Crystal & Space group & Theory & Remark & Result \\
\hline
C₂GeSiTa₄ & P-6m2 & r²SCAN & - & absorption of a small sphere in water (400 to 700 nm) 12 μm²/μm³; absorption of a small sphere in water (700 to 1350 nm) 4.7 μm²/μm³ \\
CaPbGeCl6 & P42nm & r2SCAN+rVV10 & - & electrons per atom (filled shells, Pb 6s) 2.0; band centre from the valence band top (filled shells, Pb 6s) -6.36 eV; electrons per atom (filled shells, Pb 6p) 1.2; electrons per atom (filled shells, Ge 4s) 2.0; band centre from the valence band top (filled shells, Ge 4s) -5.70 eV; electrons per atom (filled shells, Ge 4p) 1.4 \\
Cl₈In₂KU & P2/m & r2SCAN+rVV10 & - & electron mass (at 13° from [101]) 2.5 m_e; electron mass (along [10−1]) 5.5 m_e \\
Co₂Hf₂Nb & Immm & r²SCAN & - & field gradient Vzz (Hf) -7.35 ×10²¹ V/m²; field gradient's asymmetry (Hf) 0.89; quadrupole coupling size (Hf) 599 MHz; highest NQR line (Hf) 117 MHz; field gradient Vzz (Nb) 8.74 ×10²¹ V/m²; field gradient's asymmetry (Nb) 0.31 \\
Au₂La₂Pt & C2/m & r²SCAN & - & absorption of a small sphere in water (400 to 700 nm) 20 μm²/μm³; absorption of a small sphere in water (700 to 1350 nm) 7.2 μm²/μm³ \\
LaPu₂Rb₃S₆ & C2/m & r2SCAN+rVV10 & - & electron mass (along a) 7.5 m_e; electron mass (along b) 8.3 m_e \\
Ti7P2S2 & Imm2 & r²SCAN & - & states at the Fermi level 0.54 per eV per atom \\
InLa₅Mg₄ & P4/mmm & r²SCAN & metallic, and in good metals electrons carry most of the heat & bulk over shear modulus 1.84; longitudinal sound speed 3.57 km/s; transverse sound speed 2.01 km/s; mean sound speed 2.23 km/s; Debye temperature 211 K; minimum lattice thermal conductivity 0.42 W/(m K) \\